DFT results

C4H4N8 (space group P21/c) by r2SCAN+rVV10 → 2p-projected electron count per C site in the occupied bands 2.8, mean energy of the filled carbon 2p states measured from the valence band edge -4.50 eV, 1s-projected electron count per H site in the occupied bands 0.7, mean energy of the filled hydrogen 1s states measured from the valence band edge -6.20 eV, 2p-projected electron count per N site in the occupied bands 3.0, mean energy of the filled nitrogen 2p states measured from the valence band edge -4.28 eV
neodymium cobalt phosphide (NdCo5P3) (space group Pnma, #62) by r²SCAN → average QTAIM atomic volume of Nd 16.2 Å^3, average QTAIM atomic volume of Co 10.6 Å^3, average QTAIM atomic volume of P 14.3 Å^3
calcium lead plutonium oxide (CaPb2PuO6) (space group P2_1/c, #14) by r2SCAN shifted to the HSE06 gap → principal refractive index at 589 nm (axis nearly normal to the ab plane) 2.24, index of refraction for b-polarized light (589 nm) 2.36, refractive index at 589 nm for light polarized at 3° to a 2.40
ordered Mg0.25Zn0.75 (space group P6_3/mmc, #194) by r²SCAN → DOS at EF 0.25 per eV per atom